Computed values

Task: estimate the DFT (r2SCAN) result for Pd6Cu5Ge (Immm).
Answer: volume-normalized absorption cross section of a small nanosphere in water (400–700 nm) 21 μm²/μm³ and volume-normalized absorption cross section of a small nanosphere in water (700–1350 nm) 4.4 μm²/μm³

Task: estimate the DFT (r2SCAN) result for LuRu4B4 (I41/acd).
Answer: modulus of the ruthenium nuclear quadrupole coupling e²Qq/h 63.1 MHz, position of the highest-frequency peak in the ruthenium NQR spectrum 17.0 MHz, electric field gradient Vzz at B 0.45 ×10²¹ V/m², asymmetry parameter of the electric field gradient at B 0.88, modulus of the boron nuclear quadrupole coupling e²Qq/h 0.440 MHz and position of the highest-frequency peak in the boron NQR spectrum 0.247 MHz

Task: estimate the DFT (r2SCAN) result for Sn2PdIrLa (P4/nmm, #129).
Answer: interband contribution to ε2 at 0.5 eV 59, interband contribution to ε2 at 0.75 eV 55, interband contribution to ε2 at 1 eV 41, interband contribution to ε2 at 1.25 eV 21, interband contribution to ε2 at 1.5 eV 14 and interband contribution to ε2 at 2 eV 9.4

Task: estimate the DFT (r2SCAN) result for Zn3Sc3C (Fd-3m, #227).
Answer: average volume of scandium atoms by Bader partitioning 11.4 Å³, average volume of zinc atoms by Bader partitioning 19.2 Å³ and average volume of carbon atoms by Bader partitioning 19.6 Å³

Task: estimate the r²SCAN+rVV10 result for Cs2TlInBr6 (P21/c).
Answer: occupied In 5s band center relative to the valence band maximum -6.14 eV, number of electrons in occupied 5p states per In atom 1.5, number of electrons in occupied 4p states per Br atom 5.5 and occupied Br 4p band center relative to the valence band maximum -1.74 eV

Task: estimate the r²SCAN+rVV10 result for CdRb2CsBr5 (I4/mcm, #140).
Answer: average volume of cesium atoms by Bader partitioning 39.4 Å³, average volume of rubidium atoms by Bader partitioning 27.8 Å³, average volume of cadmium atoms by Bader partitioning 20.7 Å³ and average volume of bromine atoms by Bader partitioning 41.9 Å³

Task: estimate the hybrid DFT (HSE06) result for MgRbCs2Br5 (Immm, #71).
Answer: theoretical band gap Eg 4.91 eV

Task: estimate the DFT (r2SCAN) result for Ti2Fe2Cu2GaAl (P-4m2).
Answer: volume per atom 13.1 Å³ per atom

Q: What does r²SCAN+U give for BaMn2P4O14 (P-1, #2)?
A: The splitting between the top valence band and the next same-spin band is 0.67 eV.

Task: estimate the r²SCAN+U result for MnCaF4 (I4/mcm, #140).
Answer: dE_g/dP 98.8 meV/GPa, theoretical dE_g/d ln V -6.89 eV, theoretical volume deformation potential of the minimum direct band gap -6.13 eV, d ln M/d ln V 0.07 and modulus of hydrostatic compression 69.7 GPa

Task: estimate the DFT (r2SCAN) result for tetragonal Rh2CuO4.
Answer: ε′(633 nm) 8.7 and imaginary part of the dielectric constant at a wavelength of 633 nm 5.8

Q: What does DFT (r2SCAN) give for Pd5Pu (Cmmm, #65)?
A: The bare Drude plasma energy is 3.70 eV, the minimum Drude plasma frequency over polarization directions is 3.28 eV, the ħω of the lowest plasmon is 9.69 eV, the total solar absorptance of an opaque surface is 43 %, the T_vis of a 10 nm film is 23 % and the hyperbolic window width is 0.00 eV.

Task: estimate the DFT (r2SCAN) result for NiZr4P (P4/mcc, #124).
Answer: volume per atom 18.6 Å³ per atom

Task: estimate the DFT (r2SCAN) result for V3SbO9 (Cc).
Answer: number of electrons in occupied 3d states per V atom 2.9, occupied V 3d band center relative to the valence band maximum -3.84 eV, number of electrons in occupied 5s states per Sb atom 1.5, occupied Sb 5s band center relative to the valence band maximum -5.30 eV, number of electrons in occupied 5p states per Sb atom 1.3 and occupied Sb 5p band center relative to the valence band maximum -3.85 eV

Q: What does r²SCAN shifted to the HSE06 gap give for ZrCdAc2O6 (P2_1/c, #14)?
A: The energy at which direct absorption first reaches 1 per micrometre is 5.80 eV, the theoretical blueshift of the absorption onset from the bandgap is 0.69 eV, the energy at which direct absorption first reaches 10 per micrometre is 6.05 eV, the direct absorption coefficient at 589 nm is 0.00 per μm and the ideal solar cell efficiency η (thickness L = 0.5 μm, direct absorption) is 0.0 %.

Q: What does r²SCAN+rVV10 give for C6H20N2O9Pt (P-1, #2)?
A: The NN H–O separation is 0.97 Å, the NN N–H separation is 1.02 Å, the NN H–C separation is 1.09 Å, the NN C–O separation is 1.24 Å, the first-neighbor distance r(C–C) is 1.51 Å and the NN Pt–O separation is 1.99 Å.

Q: What does r²SCAN+SOC give for CuBaCl3 (P2_1/c, #14)?
A: The SOC-induced valence-band spin splitting is 0.00 meV, the linear spin-splitting coefficient for holes is 0.00 eV Å, the conduction band spin-splitting energy is 0.00 meV and the conduction-band spin-splitting coefficient α is 0.00 eV Å.

Q: What does DFT (r2SCAN) give for GaRh2Se4 (Fd-3m)?
A: The G is 27.2 GPa, the E-modulus is 73.3 GPa, the ν is 0.35, the crystal density is 6.60 g/cm³, the modulus of hydrostatic compression is 79.0 GPa and the A^U is 0.56.

Q: What does DFT (r2SCAN) give for NdHF10B2 (P2_1/m, #11) (remark: 4f levels left out)?
A: The dE_g/dP is 108 meV/GPa, the theoretical dE_g/d ln V is -4.74 eV, the theoretical volume deformation potential of the minimum direct band gap is -4.74 eV and the modulus of hydrostatic compression is 43.9 GPa.

Q: What does DFT (r2SCAN) give for PdBaGeSi2 (I4mm, #107)?
A: The reflectance at 450 nm is 51 %, the reflectance at 550 nm is 47 %, the reflectance at 633 nm is 46 % and the reflectance at 650 nm is 46 %.

Task: estimate the hybrid DFT (HSE06) result for Ca4N2HBr (R-3m).
Answer: theoretical band gap Eg 3.25 eV

Task: estimate the DFT (r2SCAN) result for Li2WO6Te (P2_1/c, #14).
Answer: NN W–O separation 1.76 Å, NN Te–O separation 1.88 Å and NN Li–O separation 1.92 Å

Q: What does DFT (r2SCAN) give for Hf2O9As2 (C2/m, #12)?
A: The number of electrons in occupied 2p states per O atom is 5.0 and the occupied O 2p band center relative to the valence band maximum is -2.23 eV.

Task: estimate the hybrid DFT (HSE06) result for CuB2C8N8 (C2/m, #12).
Answer: theoretical smallest direct gap 4.82 eV

Task: estimate the DFT (r2SCAN) result for Rb3HSe2O8 (C2/m, #12).
Answer: NN H–O separation 1.22 Å, NN Se–O separation 1.63 Å and NN Rb–O separation 2.89 Å

Task: estimate the r²SCAN+rVV10 result for C8H24O12Si8 (R-3, #148).
Answer: conduction-band effective mass parallel to the ab plane 0.58 m0 and effective electron mass in the c direction 0.57 m0

Q: What does DFT (r2SCAN) give for Ta3LiO8 (C2/c, #15)?
A: The dE_g/dP is 8.5 meV/GPa, the theoretical dE_g/d ln V is -1.01 eV, the theoretical volume deformation potential of the minimum direct band gap is -1.04 eV and the modulus of hydrostatic compression is 119 GPa.

Task: estimate the DFT (r2SCAN) result for DyOsB4 (Pbam).
Answer: average net Bader charge per Dy atom 1.72 e, average net Bader charge per Os atom -0.07 e and average net Bader charge per B atom -0.41 e

Q: What does DFT (r2SCAN) give for InPdMgSc (F-43m, #216)?
A: The heat of formation is -0.58 eV/atom.

Q: What does DFT (r2SCAN) give for In3CuCa3Si2 (P-62m, #189)?
A: The free-carrier plasma frequency is 3.03 eV, the RMS Fermi velocity is 6.52 ×10⁵ m/s, the bulk resistivity × electron mean free path is 36.0 ×10⁻¹⁶ Ω m², the minimum plasma energy ħω_p is 2.94 eV, the highest plasma frequency ωp in any direction is 3.20 eV and the resistivity scaling figure of merit ρλ for the best axis is 30.0 ×10⁻¹⁶ Ω m².

Task: estimate the DFT (r2SCAN) result for MgAu4Zn2 (I4/mmm).
Answer: volume per atom 17.6 Å³ per atom

Q: What does DFT (r2SCAN) give for InPd4Sr2Sb3 (P-4m2, #115)?
A: The reflectance trough wavelength is 440 nm and the minimum reflectance of the dip is 22 %.